Simulation summary

YNiHf2N4 (space group Cmcm) was studied in DFT (r2SCAN), where its Y 4d contribution to N(E_F) in states per eV per Y atom equals 0.059, its Ni 3d contribution to N(E_F) in states per eV per Ni atom equals 0.85, its Hf 5d contribution to N(E_F) in states per eV per Hf atom equals 0.098 and its N 2p contribution to N(E_F) in states per eV per N atom equals 0.14.
CoRh3Ir4 (space group C2/m) was studied in DFT (r2SCAN), where its calculated electronic band gap equals 0.00 eV.
Within DFT (r2SCAN), ErCu(TeO3)2Br (space group P2_1/c) is found to have a hole effective mass perpendicular to the bc plane of 3.3 m0, a hole eff. mass (c direction) of 13 m0 and a m_h* (∥ b) of 22 m0.
Within DFT (r2SCAN), MgPtCu2 (space group I-4m2) is found to have a Pt 5d contribution to N(E_F) in states per eV per Pt atom of 0.17 and a Cu 3d contribution to N(E_F) in states per eV per Cu atom of 0.074.
Within r²SCAN shifted to the HSE06 gap, Ca2MgRhO6 (space group C2/m) is found to have a refractive index n for 589 nm light polarised nearly perpendicular to (010) of 2.93, a n (λ = 589 nm, E at 58° to c) of 3.06 and a refractive index for 589 nm light polarised at an angle of 24° to the a-axis of 3.17.
La6AuN (space group R-3) was studied in DFT (r2SCAN), where its ⟨q_Bader⟩(La) equals 0.63 e, its ⟨q_Bader⟩(Au) equals -1.89 e and its ⟨q_Bader⟩(N) equals -1.89 e.
C12H8CdN8S2 (space group P-1) was studied in r²SCAN+rVV10, where its cadmium 4d occupation number per atom equals 10, its occupied Cd 4d band centre relative to the VBM equals -6.83 eV, its carbon 2p occupation number per atom equals 2.6, its occupied C 2p band centre relative to the VBM equals -5.11 eV, its nitrogen 2p occupation number per atom equals 3.4 and its occupied N 2p band centre relative to the VBM equals -4.23 eV.
AlPSe3S (space group P1) was studied in hybrid DFT (HSE06), where its calculated electronic band gap equals 2.33 eV.
Within DFT (r2SCAN), ScNi3Cu2 (space group P6/mmm) is found to have an E_form of -0.19 eV atom⁻¹.
SnGeTe3 (space group P-31m) was studied in r²SCAN+rVV10, where its wavelength of the reflectance dip equals 550 nm and its reflectivity at the bottom of the spectral dip equals 36 %.
Within DFT (r2SCAN), CrCo2GaC (space group P4/mmm) is found to have a closest Co–C contact distance of 1.88 Å, a closest Cr–C contact distance of 1.91 Å and a closest Cr–Ga contact distance of 2.66 Å.
Rh2Ir3S8 (space group C2/m) was studied in DFT (r2SCAN), where its resistivity–mean free path product along the worst axis equals 61.2 ×10⁻¹⁶ Ω m².
SrTiN2 (space group P4/nmm) was studied in r²SCAN + SOC, where its spin-orbit-induced spin splitting in the valence band equals 0.00 meV, its coefficient α of the SOC-induced valence-band spin splitting equals 0.00 eV Å, its conduction-band spin splitting equals 0.00 meV and its conduction-band spin-splitting coefficient α equals 0.00 eV Å.
In2S (space group R-3m) was studied in r²SCAN+rVV10, where its E_form equals -0.39 eV atom⁻¹.
K2MoO4 (space group C2/m) was studied in DFT (r2SCAN), where its linear pressure coefficient of E_g equals 11.1 meV/GPa, its calculated slope of E_g versus the natural logarithm of volume equals -0.35 eV, its calculated dE_g^dir/d ln V equals -0.18 eV and its bulk modulus equals 31.9 GPa.
Within DFT (r2SCAN), Ca3IrZn3 (space group C2/m) is found to have an E_form of -0.35 eV atom⁻¹.
C10H17Cl3CuN4O (space group P-1) was studied in r²SCAN+rVV10, where its electron DOS effective mass equals 14 m0, its CB effective density of states at room temperature equals 1.4e+21 cm^-3, its separation between the lowest conduction band and the next one of the same spin equals 2.58 eV, its hole effective mass equals 23 m0, its density-of-states mass m_d* for holes equals 9.2 m0 and its effective density of states in the valence band at room temperature equals 7e+20 cm^-3.
Within r²SCAN+U, Sr2Pb2YCu3O8 (space group Pmna) is found to have a copper 3d occupation number per atom of 9.4, an occupied Cu 3d band centre relative to the VBM of -3.38 eV, an oxygen 2p occupation number per atom of 5.1 and an occupied O 2p band centre relative to the VBM of -2.77 eV.
Ti3Zn3N (space group Fd-3m) was studied in DFT (r2SCAN), where its titanium 3d occupation number per atom equals 2.9, its band center ε_3d − E_F of occupied Ti states equals -1.84 eV, its zinc 3d occupation number per atom equals 9.9, its band center ε_3d − E_F of occupied Zn states equals -7.57 eV, its nitrogen 2p occupation number per atom equals 4.2 and its band center ε_2p − E_F of occupied N states equals -5.03 eV.
Sc3Co2Ga9 (space group Immm) was studied in DFT (r2SCAN), where its calculated electronic band gap equals 0.00 eV.
Within r²SCAN+rVV10 shifted to the HSE06 gap, Y2Ag2Te3Se (space group Cm) is found to have a long-wavelength refractive index of 3.01, a clamped-ion dielectric permittivity ε(∞) of 9.06, a n(589 nm) of 3.62, a long-wavelength refractive-index anisotropy of 0.098, a refractive-index anisotropy at 589 nm of 0.105 and an absorption threshold for vertical transitions at α = 1 μm⁻¹ of 1.89 eV.
YZnAsS (space group R-3m) was studied in DFT (r2SCAN), where its yttrium 4d occupation number per atom equals 1.8, its zinc 3d occupation number per atom equals 10, its occupied Zn 3d band centre relative to the VBM equals -7.34 eV, its arsenic 4s occupation number per atom equals 1.7, its occupied As 4s band centre relative to the VBM equals -10.98 eV and its arsenic 4p occupation number per atom equals 4.5.
Within r²SCAN+U, Mg7NiO8 (space group P4/mmm) is found to have a C11 of 320 GPa, a C12 of 95.8 GPa, a C13 of 97.1 GPa, a C33 of 320 GPa, a C44 of 147 GPa and a C66 of 148 GPa.
RbK2BiCl6 (space group R3) was studied in r²SCAN+rVV10, where its E_form equals -1.88 eV atom⁻¹.